compound & space group & system & method & remark & result \\
\hline
Ca$_{2}$CdPBi & Cmc2$_{1}$, #36 & - & SCAN+rVV10 & - & median energy of the optical transitions 3.285 eV \\
RhPd$_{3}$ & Pmmn, #59 & - & HSE12s & - & net magnetic moment 0.74 μB/atom \\
CdZnPbO$_{4}$ & P2/m, #10 & - & LDA & doubtful: it includes the strain energy of another functional's geometry & formation energy -1.28 eV/atom \\
CaH$_{2}$ & Fm$\bar{3}$m, #225 & started as fluorite & LDA & - & energy relative to the rutile structure -123.6 meV/atom \\
HfSiC$_{2}$ & P$\bar{4}$m2, #115 & - & PET-MAD-S 1.6 (machine-learned potential) & - & bulk modulus 170 GPa \\
Mg$_{3}$S$_{2}$Te & P6$_{3}$mc, #186 & - & SevenNet-0 (machine-learned potential) & - & lowest optical phonon at the zone centre (negative if imaginary) 29.37 cm⁻¹ \\
Hf$_{2}$RhHg$_{3}$ & P4mm, #99 & - & MS2 & - & formation energy -0.30 eV/atom \\
Hf$_{3}$SnC$_{2}$ MAX phase & - & - & r²SCAN & - & volume 15.7 Å³/atom \\
CoPtCu$_{2}$Al$_{4}$ & P4mm, #99 & - & r²SCAN & doubtful: it relaxed to a cell whose proportions differ from the given one's by over 8% & bulk modulus 158 GPa \\
HfRh5 & Cmmm & - & PET-OMAD-S (machine-learned potential) & without LO-TO splitting & highest zone-center phonon frequency 215 cm-1 \\
ScSnIO6 & P312 & - & MACE-MPA-0 (machine-learned potential) & - & volume 12.7 Å³/atom \\
ordered PtGe$_{0.5}$Sn$_{0.5}$ & Fdd2, #43 & - & HSE06 & - & density of states within about 0.4 eV of the Fermi level 0.319 states/eV per atom \\
NbZrB$_{2}$ & Amm2, #38 & - & OFR2 & - & formation energy -0.77 eV/atom \\
Fe4Ni5 & I4/m & at 5 GPa & r²SCAN & - & density of states within about 0.2 eV of the Fermi level 0.809 states/eV per atom; spin polarisation near the Fermi level -63.36 %; largest spin moment on one atom 2.897 μB \\
Fe$_{7}$Pt$_{3}$PdNi$_{3}$ & P4mm, #99 & - & PET-OMat-S (machine-learned potential) & - & bulk modulus 177 GPa \\
YAsO$_{4}$ & P2$_{1}$/c, #14 & - & vdW-DF-cx & - & hole mass (harmonic mean over directions) 1.338 m_e \\
AgCuAuI2Br2 & C2 & - & r²SCAN & - & lattice constant a 8.597 Å; lattice constant b 11.57 Å; lattice constant c 5.995 Å; density 6.033 g/cm³; mean distance to the nearest neighbour 2.534 Å \\
RuPt2AgRh4 & R-3m & - & PBEsol & - & calculated band gap 0.00 eV \\
Bi2TeO6 & Aea2 & - & r²SCAN & - & volume 13.5 Å³/atom \\
Cu$_{2}$V$_{2}$Se$_{3}$S$_{3}$ & Pm, #6 & - & r²SCAN & - & calculated band gap 0.00 eV \\
SnAu$_{2}$H$_{8}$ & P$\bar{1}$, #2 & -0.8% uniaxial strain along [100] & rev-vdW-DF2 & - & volume 11.3 Å³/atom \\
Al7As3Sb4 & R3 & - & PET-MAD-S 1.6 (machine-learned potential) & - & elastic constant C44 29.06 GPa; Poisson's ratio (Hill average) 0.260; Vickers hardness (empirical estimate) 4.918 GPa; longitudinal speed of sound in a polycrystal 4.991 km/s; transverse speed of sound in a polycrystal 2.844 km/s; elastic Debye temperature 315.5 K \\
ZrCoGe$_{2}$ & P4/nmm, #129 & - & r²SCAN & - & calculated band gap 0.00 eV \\
Fe$_{4}$Co$_{3}$Pd & I4/mmm, #139 & - & MACE-MPA-0 (machine-learned potential) & doubtful: it relaxed to a cell whose proportions differ from the given one's by over 8%; without LO-TO splitting & highest zone-center phonon frequency 248 cm-1 \\